Computed values

Compound, Symmetry, Functional, Result, measured
delafossite AlCuO2, R-3m, r2SCAN+U, shear modulus G 83 GPa; E 217 GPa, -
AlBeF5, P4/n, DFT-r2SCAN, shear modulus G 64 GPa; E 143 GPa, -
Mn2Fe6AuN9, R-3m, DFT-r2SCAN, shear modulus G 61 GPa; E 162 GPa, -
Ta2Hf5N10, C2/m, DFT-r2SCAN, shear modulus G 83 GPa; E 209 GPa, -
Sn3Ti2HfB2O9N2, P312, DFT-r2SCAN, shear modulus G 23 GPa, -
GdAs23Te12Se24, Cm, r2SCAN+rVV10, shear modulus G 19 GPa; E 46 GPa, -
Hf2AgTe4, P2/m, r2SCAN+rVV10, shear modulus G 25 GPa; E 64 GPa, -
V5S8, C2/m, DFT-r2SCAN, shear modulus G 37 GPa; E 90 GPa, -
K2MoO4, C2/m, DFT-r2SCAN, shear modulus G 11 GPa; E 29 GPa, -
Zr6CsC4Sb3, R-3m, DFT-r2SCAN, shear modulus G 39 GPa; E 95 GPa, -
Sc4NaAs2Te3, P63/mmc, DFT-r2SCAN, shear modulus G 37 GPa; E 91 GPa, -
Bi3AuPd, P21/m, r2SCAN+rVV10, shear modulus G 15 GPa; E 42 GPa, -
Cd3AgCa2As4, Pm, DFT-r2SCAN, shear modulus G 27 GPa; E 70 GPa, -
Ta4AsSe, Pmma, r2SCAN+rVV10, shear modulus G 75 GPa; E 179 GPa, -
NiMn4Te2, I4/mcm, DFT-r2SCAN, shear modulus G 17 GPa; E 46 GPa, -
BiNbZr, I4/mmm, r2SCAN+rVV10, shear modulus G 30 GPa; E 84 GPa, -
monoclinic Bi2O3, -, r2SCAN+U, shear modulus G 30 GPa; E 77 GPa, "Bi2O3 (β (tetragonal)): Young's modulus 90 GPa (490 nm film on fused quartz, (021) oriented, nanoindentation)"
ScCu3Ho2O6, P63/mcm, DFT-r2SCAN, shear modulus G 41 GPa; E 111 GPa, -
AlAgF6, R-3, DFT-r2SCAN, shear modulus G 38 GPa; E 91 GPa, -
As4S29, P1, r2SCAN+D4, shear modulus G 4 GPa; E 10 GPa, -
Mo3InO6, P1, DFT-r2SCAN, shear modulus G 28 GPa; E 71 GPa, -
CsPd3Se3, Fmmm, DFT-r2SCAN, shear modulus G 8 GPa; E 21 GPa, -
thortveitite-type Mn2P2O7, -, r2SCAN+U, shear modulus G 53 GPa; E 139 GPa, -
AlMgSbTe, Pca21, r2SCAN+rVV10, shear modulus G 20 GPa; E 52 GPa, -